Computed values

cyclo[CH2CH2CH2CH2CH2]* -> cyclo[CH2CH2CH2CH2CH]* + H* on Si-terminated TaSi2(10-12) by harmonic transition-state theory on r2SCAN+rVV10//rev-vdW-DF2 (remark: the same calculation in rev-vdW-DF2 missed its lab check on barriers; the barrier may be too low, as DFT didn't follow the whole path) -> log10 of the forward rate constant in s⁻¹ (200 °C) 0.2, log10 of the forward rate constant in s⁻¹ (300 °C) 2.2, log10 of the forward rate constant in s⁻¹ (400 °C) 3.6, log10 of the backward rate constant in s⁻¹ (300 °C, per site at unit coverages) -0.4, log10 of the reaction probability per collision from the gas (300 °C) -9.8